Simulation summary

Dy2Ge3O9 [P-1, No. 2] by a search for surface states (r²SCAN) (remark: 4f levels left out) => theoretical part of the energy gap Eg taken up by surface states 0.55 eV, theoretical extension of filled surface states into the gap from the valence band edge 0.52 eV, theoretical intrusion of empty surface bands into the bulk gap 0.03 eV
Ga3AlN4 [Cmcm] by a search for surface states (r²SCAN) => theoretical part of the energy gap Eg taken up by surface states 0.21 eV, theoretical extension of filled surface states into the gap from the valence band edge 0.19 eV, theoretical intrusion of empty surface bands into the bulk gap 0.02 eV
BaAg2GeS4 [I-42m, No. 121] by a search for surface states (r²SCAN) (remark: may differ on a face or cut of like energy) => theoretical part of the energy gap Eg taken up by surface states 0.00 eV, theoretical extension of filled surface states into the gap from the valence band edge 0.00 eV, theoretical intrusion of empty surface bands into the bulk gap 0.00 eV
MgZn5BeAl10GeO24 [Cm, No. 8] by a search for surface states (r²SCAN) (remark: may differ on a face or cut of like energy) => theoretical part of the energy gap Eg taken up by surface states 1.14 eV, theoretical extension of filled surface states into the gap from the valence band edge 0.52 eV, theoretical intrusion of empty surface bands into the bulk gap 0.63 eV